We ran RPBE//rev-vdW-DF2 on the reaction AlH2(acac)* → AlH(acac)* + H* on Ru(0001) (acac: acetylacetonate) (remark: this method puts whole depositions too far uphill) and found that its ΔE_rxn (species adsorbed separately) is -0.01 eV.

When the step in which adsorbed MoO(OH)Br2 and adsorbed H react to give adsorbed MoOBr2 and adsorbed H2O on Mo(111) is calculated with rev-vdW-DF2 (remark: this method puts whole depositions too far uphill), the ΔE_rxn (species adsorbed separately) is 0.79 eV.

When the reaction OH* + nPrCOOH → C4H7O2* + H2O (nPrCOOH = butanoic acid) on a-SiO2 (4.1 OH/nm²) (1.45 nm² supercell) is calculated with optB88-vdW//r2SCAN+rVV10 (remark: not checked against measurements; one patch of a glass that a learned potential made; the slab has a lower form), the energy of the adsorbed products relative to the separated reactants is -0.85 eV, the reaction energy from the separated reactants to the separated products is -0.20 eV and the product desorption energy is 0.65 eV.

When the reaction cyclo[C(CHCH2)CHCHCHCH]* → cyclo[C(CHCH)CHCHCHCH]* + H* on Ir(211) is calculated with RPBE//rev-vdW-DF2 (remark: not checked against measurements), the ΔE_rxn (species adsorbed separately) is 0.30 eV.

We ran rev-vdW-DF2//r2SCAN+rVV10 on the reaction O-H* + HfCp(NMe2)3 → O-Hf(C5H5)(NMe2)2* + HNMe2 (HfCp(NMe2)3 = (cyclopentadienyl)tris(dimethylamido)hafnium) at a full inhibitor layer of butylphosphonic acid (bound by BuPO3H2 + OH* → PC4H10O3* + H2O; 3.3 per nm²), less one molecule per cell, on a-HfO2 (6.7 OH/nm²) (1.19 nm² supercell) (remark: not checked against measurements; one patch of a glass that a learned potential made) and found that its energy of the adsorbed products relative to the separated reactants is -1.02 eV and its reaction energy from the separated reactants to the separated products is -0.94 eV.

We ran optB88-vdW//rev-vdW-DF2 on the reaction SiH3CH3* → SiH2CH3* + H* on Si-terminated tetragonal WSi2(112) (remark: not checked against measurements) and found that its ΔE_rxn (species adsorbed separately) is -1.15 eV.

We ran HSE06-D3(BJ)//r2SCAN+rVV10 on the reaction SiH4 → SiH3* + H* (opening one of the surface's Si-Si bonds) on Si(100)-(2×1) with Cl-Si-Si-Cl surface dimers (one Cl per dimer atom) (1.18 nm² supercell) (remark: not checked against measurements) and found that its energy of the adsorbed products relative to the separated reactants is 0.38 eV.

When the reaction CHNH2* → CHNH* + H* on Si-terminated TiSi(210) (axes b < c < a) is calculated with optB88-vdW//rev-vdW-DF2 (remark: not checked against measurements), the ΔE_rxn (species adsorbed separately) is 0.24 eV.

We ran optB88-vdW//rev-vdW-DF2 on the reaction Rh(CH2CHCHCH2)(Cp)* + O* → Rh(cyclo[CCHCHCHCH])(CH2CHCHCH2)* + OH* on Rh(211) (remark: this method puts whole depositions too far uphill) and found that its ΔE_rxn (species adsorbed separately) is -1.00 eV.

When the reaction W((CH3)3CN)2(N(CH3)2)* → W((CH3)3CN)2* + N(CH3)2* on W(110) is calculated with optB88-vdW//rev-vdW-DF2 (remark: this method puts whole depositions too far uphill), the ΔE_rxn (species adsorbed separately) is -0.46 eV.

We ran r2SCAN+rVV10//rev-vdW-DF2 on the decomposition of chemisorbed or physisorbed CH3N(CH2)CH2 to surface-bound CH3N(CH)CH2 and H on Al/Ir-terminated IrAl(110) (remark: not checked against measurements) and found that its ΔE_rxn (species adsorbed separately) is -0.27 eV.

When the reaction Mo(CO)6 → Mo(CO)5* + CO* on pristine NiAl(110) (0.92 nm² supercell) is calculated with rev-vdW-DF2//r2SCAN+rVV10 (remark: not checked against measurements), the reaction energy from the separated reactants to the adsorbed products, with the surface annealed is -1.49 eV.